DFT results

With RPBE ΔSCF on r2SCAN+rVV10 geometries, we obtain for a Mo atom (bonded to O and 4 Cl, and to O of the surface) of intact adsorbed MoOCl4 on Mo(110)-(2×1)-O (θ = 1/2, 3-fold hollow sites) (0.89 nm⁻² coverage) (remark: its lab check passed, but had no case like this; partly dissociated, with a bond stretched by over 18%; at best metastable, as a reacted form is lower; about the mean of a spin-split line; less sure for a transition metal in a compound) a Mo 3d5/2 BE (vs. EF, one-point calibration to experiment) of 228.79 eV and a Mo 3d5/2 BE shift from the substrate signal of 0.90 eV.